* amorphous HfO2 with 6.7 OH/nm², reaction C6H15Si* + H2O → C6H16OSi + H* at a full inhibitor layer of butyl(dimethylamino)dimethylsilane (bound by SiMe2(nBu)(NMe2) + H* → SiC6H15* + C2H7N; 2.5 per nm²), 1.19 nm² periodic slab model: r²SCAN+rVV10 (remark: one patch of a glass that a learned potential made; the saddle may be that of another motion) Bader atomic charge of the Si atom taking part in the reaction, at the transition state 3.04 e, Bader atomic charge of the H atom taking part in the reaction, at the transition state 0.59 e
* clean (100)-oriented TiN surface, reaction [C4H10N]* + Mo(CO)6 → [C4H10N]Mo(CO)5* + CO at a full inhibitor layer of butylamine (bound by BuNH2 → C4H10N* + ½ H2; 5.6 per nm²), 1.78 nm² periodic slab model: optB88-vdW//r²SCAN+rVV10 (remark: not checked against measurements; from a constrained structure, not a true saddle; its electronic state is in doubt) activation barrier from the adsorbed state 4.01 eV
* bare Cu(111) surface, reaction [C4H7O2]* + Ru(EtCp)2 → EtCp* + [C4H7O2]Ru(EtCp)* (Ru(EtCp)2 = bis(ethylcyclopentadienyl)ruthenium) at a full inhibitor layer of butanoic acid (bound by nPrCOOH → C4H7O2* + ½ H2; 6.1 per nm²), 10 Pa gas pressure, 1.48 nm² cell: transition-state theory on optB88-vdW//r²SCAN+rVV10 (remark: not checked against measurements; a surface atom is drawn up, over an unknown barrier; from a constrained structure, not a true saddle; the final products' energy is unknown; with estimated vibrations) log10 of net reaction events per site per second at 150 °C, disregarding competing reactions -76.5, log10 of net reaction events per site per second at 250 °C, disregarding competing reactions -62.0, log10 of net reaction events per site per second at 350 °C, disregarding competing reactions -52.1
* α-cristobalite SiO2(101) with 4.9 Cl per nm², reaction RuO4 → RuO4 (which only trades O with the surface, and is left with no bond to it), 1.63 nm² cell: r²SCAN+rVV10 (remark: not checked against measurements; a product has no bond to the surface, and might desorb; other bonds change too) reaction energy from the separated reactants to the adsorbed products -0.35 eV
* bare W(110) surface, tetrakis(ethylmethylamido)hafnium adsorbed on a full inhibitor layer of aniline (bound by aniline → C6H6N* + ½ H2; 2.7 per nm²), 1.48 nm² periodic slab model: transition-state theory on optB88-vdW//r²SCAN+rVV10 (remark: not checked against measurements; with estimated vibrations) Arrhenius activation energy of molecular desorption at 250 °C 1.12 eV, lg(k_des/s⁻¹), molecular desorption, T = 150 °C 7.1, lg(k_des/s⁻¹), molecular desorption, T = 250 °C 9.7, lg(k_des/s⁻¹), molecular desorption, T = 350 °C 11.4